DFT results

* ScZr2Co [Pnma], (221) surface, no spin: DFT-r2SCAN E_vac − E_F 3.5 eV
* trigonal Sn2AuPd(11-20) [P-3m1]: RPBE E_vac − E_F 4.2 eV
* monoclinic VTaTi4(101) [C2/m]: DFT-r2SCAN E_vac − E_F 3.4 eV
* tetragonal AlNiTa4(210) [P4/nbm], no spin: DFT-r2SCAN E_vac − E_F 4.0 eV
* Th5Pd2 [C2/c], (20-1) surface: DFT (LDA) E_vac − E_F 3.7 eV
* tetragonal Zr4HfN4(310) [I4/m]: r²SCAN+rVV10 E_vac − E_F 2.8 eV
* tetragonal In6Ni4Y(301) [I-42m], no spin: DFT-r2SCAN E_vac − E_F 4.1 eV
* tetragonal GaZnNi(100) [P42/mmc], no spin: DFT-r2SCAN E_vac − E_F 4.4 eV
* trigonal In2Te(02-21) [P-3m1]: r²SCAN+rVV10 E_vac − E_F 3.8 eV
* GaCr2N MAX phase(10-10): DFT-r2SCAN E_vac − E_F 4.2 eV
* tetragonal SnLaO(101) [P4/nmm]: DFT-PBEsol E_vac − E_F 3.3 eV
* CsCl-type OsTi(211): DFT-r2SCAN E_vac − E_F 3.8 eV
* trigonal AlPt2Te6(0001) [P-31m]: r²SCAN+D4 E_vac − E_F 5.0 eV
* tetragonal TiZrSb(110) [I4/mmm]: DFT-r2SCAN E_vac − E_F 3.2 eV
* orthorhombic Zn4Sr3Ge4(017) [Immm]: r²SCAN+rVV10 E_vac − E_F 3.6 eV
* tetragonal Ga5NiU(001) [P4/mmm]: DFT-r2SCAN E_vac − E_F 4.2 eV
* triclinic Cu13Pt2(-211) [P-1]: DFT-r2SCAN E_vac − E_F 4.9 eV
* Eu3InO [Pm-3m], (110) surface: r²SCAN+rVV10 E_vac − E_F 2.4 eV
* tetragonal ZnNbTi2(112) [I4/mmm]: DFT-r2SCAN E_vac − E_F 4.4 eV
* monoclinic Bi2Au2Ba(11-2) [P21/m]: DFT-r2SCAN E_vac − E_F 3.7 eV
* rhombohedral Y2GeS(10-17) [R-3m]: DFT-r2SCAN E_vac − E_F 3.8 eV
* Ag2PbHgSe2S2 [C2], (201) surface: r²SCAN+rVV10 E_vac − E_F 5.3 eV
* tetragonal V5Ge3(112) [I4/mcm]: DFT-r2SCAN E_vac − E_F 4.0 eV
* orthorhombic Hf4O(010) [Cmce]: DFT-r2SCAN E_vac − E_F 3.7 eV